Computed values

r2SCAN meta-GGA run on amorphous In-Zn-O with In:Zn = 1:5, O atom (bonded to 4 Zn; 3.83 Å from the defect) at interstitial H (charge -1; as a hydroxyl; nearest metals Zn at 2.4 Å, Zn at 2.5 Å, Zn at 2.7 Å, Zn at 2.8 Å and In at 2.8 Å) (remark: such values missed their lab check; a learned potential made the glass; it may ionize in a larger cell; metals trap two of the electrons, and in HSE06 such forms are almost never as stable as charge +1; includes a lasting rearrangement of the glass) finished: quadrupole coupling C_Q of ¹⁷O = 3.17 MHz, field-gradient asymmetry η = 0.59
r²SCAN on HSE06 geometries run on alpha-Al2O3 (#167), complex formed by a magnesium dopant on an aluminum site and a gallium dopant on an aluminum site, charge +2, spin 3/2, about C1 symmetry, nucleus: O with 4 Al at 1.87 to 2.02 Å, 4.47 Å from the atom with the most spin finished: quadrupole coupling eQVzz/h of ¹⁷O = -1.05 MHz, net spin on the atom (in its Voronoi cell) = 0.146 electrons
DD-PBE0 on HSE06 geometries run on argutite (GeO2), tungsten dopant on a germanium site, charge +1, spin 1/2, about D2h symmetry, nucleus: O with 3 Ge at 1.87 to 1.91 Å, 4.42 Å from the atom with the most spin, mean of 8 alike finished: isotropic ¹⁷O hyperfine coupling a = -0.99 MHz, axial ¹⁷O hyperfine coupling b (A∥ = a + 2b) = -0.40 MHz, quadrupole coupling eQVzz/h of ¹⁷O = 8.02 MHz, net spin on the atom (in its Voronoi cell) = 0.002 electrons
HSE06-D3//r²SCAN+rVV10 run on N2O on the bare GaAs(110) surface, coverage 0.74 per nm², reacted: split into N2 (unbound) and O (on Ga), 1 N-O bond opened (remark: the same calculation in r2SCAN+rVV10 missed its lab check; other products may be lower) finished: reactive adsorption energy from the gas (negative if exothermic) = -2.21 eV
r²SCAN+rVV10//rev-vdW-DF2 run on adsorbed C2H4 on Ir(111) with preadsorbed N at 5.8 atoms/nm², lateral cell area: 1.03 nm² (remark: the same calculation in rev-vdW-DF2 missed its lab check on clean surfaces) finished: adsorption energy (negative if bound) = -1.37 eV, change in adsorption energy from the clean surface (positive if weaker) = 0.23 eV
r²SCAN ΔSCF on r²SCAN+rVV10 geometries run on hydroxylated anatase TiO2(001) slab with 4.7 terminally bound OH per nm² of surface, F atom (bonded to Hf, and to Ti of the surface; one of 3 alike) of intact adsorbed HfF4, coverage 0.78 × 10¹⁴ cm⁻² (remark: its lab check passed, but had no case like this; the real surface's full reconstruction is left out) finished: core-level F 1s binding energy (from the vacuum level of the adsorbate-free surface, calibrated to one measured line) = 690.40 eV
DFT (PBEsol) run on amorphous InGaZnO4 with 6.9 OH per nm², band of the Si-H stretch of SiH3 bonded to O (the 2nd highest in wavenumber of 3 such; one mode per cell) at the reacting site before the step O-H* + O-SiH3* → (O)2SiH2* + H2 (earlier: SiH3(NiPr2) binds at O-H and loses NiPr2 as HNiPr2), 1.2 nm² cell (remark: one small patch, and a learned potential made the glass) finished: mean length of the stretching bonds = 1.504 Å
r2SCAN meta-GGA run on HfSi2 (Cmcm), free-standing 0.83 nm thick (110) film, 14 atomic layers, both faces Si-terminated and cut 0.38 Å above the next Si layer, 300 K, current along [001] (remark: not checked against measurements) finished: ballistic conductance per width = 4.67 G₀/nm, ballistic conductance per cross-sectional area = 0.437 ×10¹⁵ S/m², ratio to the bulk's ballistic conductance per area = 1.05, ratio to the bulk's conductivity (at the same constant relaxation time) = 0.666
DFT (PBEsol) run on Mg- and W-codoped o-ZrO2 (Pca2₁), Mg at 3.12% and W at 3.12% of the cation sublattice, cell relaxed to zero stress, single Zr30MgWO64 SQS, all units switched together through Pbcm, oxygen penetrating the cation planes (remark: the same calculation in r2SCAN+rVV10 missed its lab check; real films switch at far lower fields) finished: intrinsic coercive field from the path's steepest slope (forward) = 14.6 MV/cm, intrinsic coercive field from the path's steepest slope (backward) = 14.6 MV/cm
RPBE on r²SCAN geometries run on amorphous TiB2 with one added Sn atom, relaxation started from the biggest holes in the network, averaged over sites (remark: not checked against measurements; a learned potential made the glass; an estimate, as the glass settled further at some sites; the glass settled further at some sites) finished: solution energy (against bulk Sn) = 1.50 eV
DD-RSH-CAM run on yttrium aluminum garnet (Al5Y3O12), cobalt dopant on an yttrium site (remark: this charge state isn't settled) finished: distance from the Co atom to its nearest neighbour, O (charge +4) = 1.86 Å, displacement of the Co atom from the lattice site (charge +4) = 0.76 Å
HSE06-D3(BJ)//r²SCAN+rVV10 run on a-Ta2O5 with 4.7 OH/nm², reaction O-Hf(NMe2)3* + H2O → O-Hf(NMe2)2(OH)* + HNMe2 (co-reactant's ligand exchange; following O-H* + Hf(NMe2)4 → O-Hf(NMe2)3* + HNMe2; the grafted Hf is bonded to one O and one OH of the surface), lateral cell area of 1.27 nm² (remark: not checked against measurements; one patch of a glass that a learned potential made; other bonds change too; the starting surface has a lower form) finished: reaction energy (from the separated reactants to the separated products) = -1.21 eV, reaction energy (from the separated reactants to the adsorbed products, before desorption) = -1.65 eV, desorption energy of the gaseous product = 0.45 eV
r2SCAN meta-GGA run on NiAl (Pm-3m), under a constant hydrostatic tension of 2 GPa, in shear on (110) along [001], other stresses relaxed, stress and strain counted from the hydrostatic state (remark: past the first instability in r2SCAN) finished: stiffness of the softest long-wavelength acoustic wave (at 21% shear strain) = -2.5 GPa
r2SCAN meta-GGA run on an extra Ni atom in amorphous silicon oxycarbide with 9% C and no H, charge +2, Fermi level at mid-gap, mean over cells' lowest sites (remark: not checked against measurements; the glass is a bond-switching model) finished: solution energy (against bulk Ni) = 4.05 eV, solution energy (against a free Ni atom) = -0.54 eV
LAK on r²SCAN geometries run on non-crystalline In–Ga–Zn oxide with [In]:[Ga]:[Zn] = 10:1:1, O atom (bonded to 2 In, 1 Ga and 1 Zn; 3.07 Å from the defect) at an O vacancy holding one H (charge +1; as H on metal; the missing O was bonded to 2 Ga and 1 Zn; nearest metals Ga at 1.8 Å, Zn at 1.9 Å, Ga at 2.8 Å, Ga at 3.2 Å and In at 3.5 Å) (remark: such values missed their lab check; a learned potential made the glass) finished: quadrupole coupling C_Q of ¹⁷O = 3.94 MHz
PBEsol on HSE06 geometries run on HfO2 (Pca21), C on O's site next to N on O's site, charge 0, spin 1/2, on the O site with 4 Hf at a mean 2.18 Å and the O site with 4 Hf at a mean 2.18 Å, about C1 symmetry, nucleus: Hf with 6 O at 2.07 to 2.22 Å and 1 C at 2.37 Å, 2.37 Å from the atom with the most spin (remark: the electron may be partly the host's own; the isotropic part lacks core polarization) finished: isotropic ¹⁷⁷Hf hyperfine coupling a = 66.6 MHz, axial ¹⁷⁷Hf hyperfine coupling b (A∥ = a + 2b) = 5.68 MHz